First-principles data

## Zr4Ti3N7 [C2/m]
MACE-MPA-0 (machine-learned potential) results
remark: without LO-TO splitting
top zone-centre optical mode: 517 1/cm

## InRh [Pm-3m], on the lattice of MgRh
MACE-MPA-0 (machine-learned potential) results
remark: without LO-TO splitting
top zone-centre optical mode: 209 1/cm